DFT results

Calculations on CsKSb2STe2Se in P1 with PET-MAD-S 1.6 (machine-learned potential) yield a shear modulus (Hill average) of 4.74 GPa, a Young's modulus (Hill average) of 12.40 GPa, a highest zone-centre vibration of the computed cell of 334.6 cm⁻¹, an energy of mixing from K2Sb2STe2Se and Cs2Sb2STe2Se in the P1 structure of -4.146 meV/atom, a Poisson's ratio (Hill average) of 0.307 and a longitudinal speed of sound in a polycrystal of 2.051 km/s.
With optB88-vdW, we obtain for MoSeTe in Pm, monoclinic a hole mass (harmonic mean over directions) of 1.248 m_e.
With TM, we obtain for Sr₂Pd₂Ag in Immm, orthorhombic (sheared by +1.5% between the [010] and [100] axes) a calculated band gap of 0.00 eV.
Calculations on Ag₃SF in R3, rhombohedral with DFT (PBEsol) yield an energy of formation of -0.39 eV/atom.